r²SCAN run on AgMn2S4 (P2/m) finished: silver 4d occupation number per atom = 9.8, normalized first moment of the occupied Ag 4d projected density of states about EF = -3.92 eV, manganese 3d occupation number per atom = 5.2, normalized first moment of the occupied Mn 3d projected density of states about EF = -3.86 eV, sulfur 3p occupation number per atom = 4.7, normalized first moment of the occupied S 3p projected density of states about EF = -3.72 eV
r²SCAN run on CsCm(SeO4)2 (P-3) finished: selenium 4p occupation number per atom = 1.4, centroid of the occupied Se 4p PDOS (E_VBM = 0) = -5.73 eV, oxygen 2p occupation number per atom = 4.9, centroid of the occupied O 2p PDOS (E_VBM = 0) = -2.58 eV
r2SCAN+rVV10 run on C24H16Cl4Hg2N6 (P-1) finished: hydrogen 1s occupation number per atom = 0.7, centroid of the occupied H 1s PDOS (E_VBM = 0) = -5.72 eV, chlorine 3p occupation number per atom = 5.6, centroid of the occupied Cl 3p PDOS (E_VBM = 0) = -1.33 eV
r2SCAN+rVV10 run on NaLiHgBr4 (Imma) finished: mercury 5d occupation number per atom = 10, centroid of the occupied Hg 5d PDOS (E_VBM = 0) = -5.46 eV, bromine 4p occupation number per atom = 5.6, centroid of the occupied Br 4p PDOS (E_VBM = 0) = -1.24 eV
r²SCAN run on EuSnSi3O9 (P-6c2) finished: europium 5d occupation number per atom = 0.6, centroid of the occupied Eu 5d PDOS (E_VBM = 0) = -6.62 eV, europium 4f occupation number per atom = 7.0, centroid of the occupied Eu 4f PDOS (E_VBM = 0) = -0.09 eV, tin 5s occupation number per atom = 0.6, centroid of the occupied Sn 5s PDOS (E_VBM = 0) = -11.16 eV
r²SCAN run on Cu2C3N3H3I2 (Cmc21) finished: copper 3d occupation number per atom = 9.8, centroid of the occupied Cu 3d PDOS (E_VBM = 0) = -1.29 eV, carbon 2p occupation number per atom = 2.2, centroid of the occupied C 2p PDOS (E_VBM = 0) = -7.72 eV, nitrogen 2p occupation number per atom = 3.3, centroid of the occupied N 2p PDOS (E_VBM = 0) = -6.12 eV
r²SCAN run on Ti3Ni2IrAl3 (P-62m) finished: aluminum 3p occupation number per atom = 2.5, normalized first moment of the occupied Al 3p projected density of states about EF = -3.36 eV
r2SCAN+rVV10 run on Bi2SbS4Br (C2/m) finished: bismuth 6s occupation number per atom = 2.0, centroid of the occupied Bi 6s PDOS (E_VBM = 0) = -10.71 eV, bismuth 6p occupation number per atom = 2.2, antimony 5s occupation number per atom = 1.9, centroid of the occupied Sb 5s PDOS (E_VBM = 0) = -8.26 eV, antimony 5p occupation number per atom = 2.3
r2SCAN+rVV10 run on C30H26F8N4O2 (P-1) finished: carbon 2p occupation number per atom = 2.7, centroid of the occupied C 2p PDOS (E_VBM = 0) = -5.04 eV, hydrogen 1s occupation number per atom = 0.7, centroid of the occupied H 1s PDOS (E_VBM = 0) = -5.74 eV, oxygen 2p occupation number per atom = 4.8, centroid of the occupied O 2p PDOS (E_VBM = 0) = -3.89 eV
r²SCAN run on Sr2NiAgN (P4/mmm) finished: nickel 3d occupation number per atom = 8.7, normalized first moment of the occupied Ni 3d projected density of states about EF = -2.20 eV, silver 4d occupation number per atom = 9.9, normalized first moment of the occupied Ag 4d projected density of states about EF = -5.32 eV, nitrogen 2p occupation number per atom = 4.5, normalized first moment of the occupied N 2p projected density of states about EF = -3.89 eV
r²SCAN run on Ca3Ni2Ga2 (Pbcm) finished: nickel 3d occupation number per atom = 9.0, normalized first moment of the occupied Ni 3d projected density of states about EF = -1.57 eV, gallium 4s occupation number per atom = 1.5, normalized first moment of the occupied Ga 4s projected density of states about EF = -6.27 eV, gallium 4p occupation number per atom = 3.1, normalized first moment of the occupied Ga 4p projected density of states about EF = -1.86 eV
r²SCAN run on RhPdZnIn (Pmmm) finished: rhodium 4d occupation number per atom = 8.6, normalized first moment of the occupied Rh 4d projected density of states about EF = -2.33 eV, palladium 4d occupation number per atom = 9.4, normalized first moment of the occupied Pd 4d projected density of states about EF = -3.43 eV, zinc 3d occupation number per atom = 10, normalized first moment of the occupied Zn 3d projected density of states about EF = -7.41 eV